Calculated properties

ordered BeSnAs1.5P0.5 in C2, #5, free carriers (electrons) by HSE06+SOC → Seebeck coefficient (1e+18 cm⁻³ doping, 900 K) -631 μV K⁻¹, Seebeck coefficient (1e+19 cm⁻³ doping, 900 K) -435 μV K⁻¹, Seebeck coefficient (1e+20 cm⁻³ doping, 900 K) -252 μV K⁻¹, Seebeck coefficient (1e+21 cm⁻³ doping, 900 K) -133 μV K⁻¹
Ba2YGaS5 in P-1, electrons by HSE06+SOC → Seebeck coefficient (1e+18 cm⁻³ doping, 900 K) -577 μV K⁻¹, Seebeck coefficient (1e+19 cm⁻³ doping, 900 K) -380 μV K⁻¹, Seebeck coefficient (1e+20 cm⁻³ doping, 900 K) -191 μV K⁻¹
thallium(I) orthovanadate in Imm2, #44, free carriers (electrons) by HSE06+SOC → Seebeck coefficient (1e+18 cm⁻³ doping, 900 K) -763 μV K⁻¹, Seebeck coefficient (1e+19 cm⁻³ doping, 900 K) -565 μV K⁻¹, Seebeck coefficient (1e+20 cm⁻³ doping, 900 K) -367 μV K⁻¹, Seebeck coefficient (1e+21 cm⁻³ doping, 900 K) -175 μV K⁻¹
AgCuZnSiTe4 in I-4, holes by HSE06+SOC → Seebeck coefficient (1e+18 cm⁻³ doping, 900 K) 437 μV K⁻¹, Seebeck coefficient (1e+19 cm⁻³ doping, 900 K) 402 μV K⁻¹, Seebeck coefficient (1e+20 cm⁻³ doping, 900 K) 226 μV K⁻¹, Seebeck coefficient (1e+21 cm⁻³ doping, 900 K) 98 μV K⁻¹
RbSmO2 in R-3m, #166, p-type carriers by HSE06 → Seebeck coefficient (1e+18 cm⁻³ doping, 900 K) 914 μV K⁻¹, Seebeck coefficient (1e+19 cm⁻³ doping, 900 K) 716 μV K⁻¹, Seebeck coefficient (1e+20 cm⁻³ doping, 900 K) 518 μV K⁻¹, Seebeck coefficient (1e+21 cm⁻³ doping, 900 K) 320 μV K⁻¹
BaLaAuO3 in Cmcm, #63, p-type carriers by r2SCAN+SOC → Seebeck coefficient (1e+18 cm⁻³ doping, 900 K) 800 μV K⁻¹, Seebeck coefficient (1e+19 cm⁻³ doping, 900 K) 602 μV K⁻¹, Seebeck coefficient (1e+20 cm⁻³ doping, 900 K) 404 μV K⁻¹, Seebeck coefficient (1e+21 cm⁻³ doping, 900 K) 206 μV K⁻¹
carlfriesite (CaTe3O8), p-type carriers by r2SCAN+SOC → Seebeck coefficient (1e+18 cm⁻³ doping, 900 K) 759 μV K⁻¹, Seebeck coefficient (1e+19 cm⁻³ doping, 900 K) 560 μV K⁻¹, Seebeck coefficient (1e+20 cm⁻³ doping, 900 K) 362 μV K⁻¹, Seebeck coefficient (1e+21 cm⁻³ doping, 900 K) 159 μV K⁻¹
YSc(BO3)2 in R-3, electrons by r2SCAN+SOC → Seebeck coefficient (1e+18 cm⁻³ doping, 900 K) -795 μV K⁻¹, Seebeck coefficient (1e+19 cm⁻³ doping, 900 K) -596 μV K⁻¹, Seebeck coefficient (1e+20 cm⁻³ doping, 900 K) -398 μV K⁻¹, Seebeck coefficient (1e+21 cm⁻³ doping, 900 K) -204 μV K⁻¹